Calculated properties

Crystal; Symmetry; System; Theory; Calculated minimum direct energy gap [eV]
AlGaBaTe₄; P4/nbm; (100) surface plane, 8.4 Å slab; r2SCAN meta-GGA; 2.063
Mg2SeI2; R-3m; -; DFT-LDA; 2.719